{"compound": "gaseous Ta(NEt)H3⁻", "system": "doublet, anion of: (ethylimido)trihydridotantalum", "method": "ωB97X-D3(BJ)", "tantalum–nitrogen distance [Å]": 1.794, "center-to-ligand d_min(Ta–H) [Å]": 1.840, "center-to-ligand d_max(Ta–H) [Å]": 1.891, "min ∠H-Ta-H [degrees]": 91, "widest angle at tantalum between two Ta–H bonds [degrees]": 118, "smallest hydrogen–tantalum–nitrogen angle [degrees]": 107}
{"compound": "gaseous Ta(NMe2)⁺", "system": "quartet, cation of: (dimethylamido)tantalum", "method": "ωB97X-D3(BJ)", "remark": "a ground state's spin is unsure", "tantalum–nitrogen distance [Å]": 1.869}
{"compound": "gaseous Ta(NEt)Br3", "system": "name: tribromo(ethylimido)tantalum", "method": "ωB97X-D3(BJ)", "tantalum–nitrogen distance [Å]": 1.734, "distance from the tantalum centre to a ligand bromine atom [Å]": 2.436, "bond angle ∠(Br–Ta–Br) [degrees]": 112, "Br–Ta–N interatomic angle [degrees]": 107}
{"compound": "the gas-phase ligand exchange TaF5 + Al(N(CH3)2)3 → Ta(N(CH3)2)F4 + Al(N(CH3)2)2F", "method": "ωB97X-D3(BJ)", "distance between the newly bonded Ta and N atoms in the first product [Å]": 1.93, "MBO of the newly formed Ta–N bond in product 1": 1.24, "Hirshfeld charge of Ta in the first product [e]": 0.91, "Al–F internuclear separation for the new bond in the second-listed product [Å]": 1.66, "second-product Mayer bond order for the newly created Al–F bond": 1.05, "Hirshfeld charge on Al in the second product [e]": 0.64}
{"compound": "gaseous Ta(NEt)I3", "system": "name: (ethylimido)triiodotantalum", "method": "ωB97X-D3(BJ)", "tantalum–nitrogen distance [Å]": 1.733, "distance from the tantalum centre to a ligand iodine atom [Å]": 2.617, "min ∠I-Ta-I [degrees]": 112, "widest angle at tantalum between two Ta–I bonds [degrees]": 113, "I–Ta–N interatomic angle [degrees]": 106}
{"compound": "transition state in the aqueous cleavage of the Ta-N bond of TaO(OH)2-NHTaO(OH)2 (a cluster model of the oxidised surface of a nitride of Ta) by acid hydrolysis with H3O⁺", "system": "3 further explicit waters, etchant at 1 mol/L, hydrolysis; at this point: Ta-N breaks", "method": "B3LYP-D4/C-PCM", "Ta–N distance to the leaving group [Å]": 3.484, "modulus of the imaginary frequency ωi [cm-1]": 68}
{"compound": "gaseous Ta(NEt)Cl3⁺", "system": "doublet, cation of: trichloro(ethylimido)tantalum", "method": "ωB97X-D3(BJ)", "tantalum–nitrogen distance [Å]": 1.859, "center-to-ligand d_min(Ta–Cl) [Å]": 2.223, "center-to-ligand d_max(Ta–Cl) [Å]": 2.233, "min ∠Cl-Ta-Cl [degrees]": 110, "widest angle at tantalum between two Ta–Cl bonds [degrees]": 115, "smallest chlorine–tantalum–nitrogen angle [degrees]": 107}
{"compound": "gaseous Ta(NEt2)2", "system": "name: bis(diethylamido)tantalum", "method": "ωB97X-D3(BJ)", "distance from the tantalum centre to a ligand nitrogen atom [Å]": 1.945, "bond angle ∠(N–Ta–N) [degrees]": 133}
{"compound": "gaseous Ta(NEtMe)2⁻", "system": "triplet, anion of: bis(ethylmethylamido)tantalum", "method": "ωB97X-D3(BJ)", "remark": "a ground state's spin is unsure", "distance from the tantalum centre to a ligand nitrogen atom [Å]": 2.019, "bond angle ∠(N–Ta–N) [degrees]": 142}
{"compound": "gaseous Ta(NEt)Cl3⁻", "system": "doublet, anion of: trichloro(ethylimido)tantalum", "method": "ωB97X-D3(BJ)", "tantalum–nitrogen distance [Å]": 1.774, "center-to-ligand d_min(Ta–Cl) [Å]": 2.372, "center-to-ligand d_max(Ta–Cl) [Å]": 2.412, "min ∠Cl-Ta-Cl [degrees]": 89, "widest angle at tantalum between two Ta–Cl bonds [degrees]": 116, "smallest chlorine–tantalum–nitrogen angle [degrees]": 110}
{"compound": "gaseous Ta(NMe2)2⁺", "system": "singlet, cation of: bis(dimethylamido)tantalum", "method": "ωB97X-D3(BJ)", "remark": "a ground state's spin is unsure", "distance from the tantalum centre to a ligand nitrogen atom [Å]": 1.891, "bond angle ∠(N–Ta–N) [degrees]": 123}
{"compound": "gaseous Ta(NtBu)Br3", "method": "PBE0-D3(BJ)", "Ta-N bond length (central atom to ligand) [Å]": 1.734, "Ta-Br bond length (central atom to ligand) [Å]": 2.433, "partial charge on the central Ta from IAO population analysis [e]": 1.13, "net Bader charge on the Ta center [e]": 2.31}